## eta-carbide-type Cu$_{2}$Ti$_{4}$O, In$_\text{Cu}$ defect, 1 in every 8 substituted
PBEsol+DMFT results
largest long-lived d-shell local moment in the paramagnetic state: 0.451 μ_B
max. instantaneous d moment: 1.689 μ_B

## Co4NiCu2 (R-3m), (11-20) surface, 6.2 Å film
mTASK results
work function: 3.80 eV

## Al$_{2}$Cu$_{2}$Ni (Cm, monoclinic), (010)-oriented surface, film 3.5 angstroms in thickness
WC results
work function: 4.08 eV

## Ga$_{4}$Zn$_{2}$Y$_{3}$ (C2/m, monoclinic), Zr$_\text{Y}$ defect (site 2 of 2), 1 in every 9 substituted
DFT (PBEsol) results
substitution energy E$_{sub}$: 0.37 eV

## Cs$_{2}$SiH$_{6}$ (P$\bar{3}$m1, trigonal), (11$\bar{2}$0)-oriented surface, film 5.7 angstroms in thickness
EV93 results
E$_{vac}$ − E$_{CBM}$: 1.78 eV

## NiMo$_{2}$Ti$_{3}$ (P4/mmm, tetragonal), neutral V$_\text{Mo}$ defect, 24-atom supercell
r2SCAN+rVV10 results
DOS within ~0.4 eV of E$_{F}$: 1.028 states/eV per atom

## PbHgGe$_{4}$Se$_{4}$Te$_{2}$ (Cm, monoclinic)
r2SCAN meta-GGA results
remark: doubtful: it includes the strain energy of another functional's geometry
enthalpy of formation: -0.16 eV/atom

## Mg2Pd8Zn (P4/mmm)
optPBE-vdW results
DOS within ~0.4 eV of E$_{F}$: 0.758 states/eV per atom
Hill shear modulus: 31.37 GPa
Young's modulus (Voigt–Reuss–Hill average): 86.64 GPa
C$_{11}$: 143.4 GPa
C$_{12}$: 113.1 GPa
C$_{13}$: 112.3 GPa

## Pb$_{3}$Sr$_{5}$F (Fmmm, orthorhombic), P$_\text{F}$ defect, 1 in every 4 substituted
r2SCAN meta-GGA results
remark: doubtful: a label or description may not fit the structure that was computed
DOS within ~0.4 eV of E$_{F}$: 0.516 states/eV per atom

## Nb$_{2}$TaN$_{3}$ (Imm2, orthorhombic), vanadium substitutional on Nb (site 2 of 2), 1 in every 8 substituted
TM results
remark: doubtful: it includes the strain energy of another functional's geometry
substitution energy E$_{sub}$: 0.33 eV

## Al$_{5}$In (P4/mmm, tetragonal), (110)-oriented surface, film 4.2 angstroms in thickness
HSE03 results
theoretical electronic band gap: 0.00 eV

## Ni$_{2}$HfSi$_{2}$ (I4/mmm, tetragonal), Ag$_\text{Hf}$ defect, 1 in every 5 substituted
r2SCAN meta-GGA results
substitution energy E$_{sub}$: 3.76 eV